formula; space group; case; method; ionization potential [eV]
strontium dibromide(1 0 0) surface; Pnma; -; r²SCAN; 7.13
Na4Mn2O5; Fddd; (010) surface; r²SCAN; 3.02
Mg5Te4Se; P3m1; (11-20) surface; r²SCAN+rVV10; 6.10
Ca2CdAs2(1 3 0) surface; Cmc21; -; r²SCAN+rVV10; 3.64
NaBaPS4(0 1 1) surface; P21/m; -; r²SCAN+rVV10; 5.35
ordered BeTe0.5Se0.5(1 1 2) surface; P-4m2; -; r²SCAN; 5.75
Mg2MnF6(10-11) surface; P-31m; -; r²SCAN+U; 7.03
monoclinic zinc tungsten oxide(0 1 0) surface; -; -; r²SCAN; 7.46
Cs2KMg2F7(0 0 1) surface; I4/mmm; -; r²SCAN; 5.74
CaCd3O4; Cmmm; (201) surface; r²SCAN; 4.61
Ca3SbN(1 1 0) surface; Pm-3m; -; r²SCAN+rVV10; 2.00
InAsS3(0 1 0) surface; Cmc21; -; r²SCAN+rVV10; 6.02
HgCd4S5; I-4; (210) surface; r²SCAN+rVV10; 6.13
Ca2ZnSi(1 0 0) surface; P21/m; -; r²SCAN; 2.77
yttrium(III) fluoride(1 0 0) surface; Pm-3m; -; r²SCAN+rVV10; 9.40
K2NaAlO3(1 1 -1) surface; C2/m; -; r²SCAN; 3.40
cubic BaF2; Fm-3m; (111) surface; r²SCAN; 7.63
LiLa4CuO8(1 1 0) surface; Cmmm; -; r²SCAN; 3.52
TlO(OH); Pmn21; (0 1 0)-oriented surface; r²SCAN; 6.02
copper chromium disulfide(11-20) surface; R3m; -; r²SCAN; 5.39
NaVO2; R-3m; (10-14) surface; r²SCAN; 2.59
ZnNi9O10(2 -2 1) surface; P-1; -; r²SCAN+U; 5.15
ordered CdGeAs1.5P0.5(1 0 1) surface; C2; -; r²SCAN; 5.15
SbAsS3(0 0 1) surface; Pnma; -; r²SCAN+rVV10; 5.70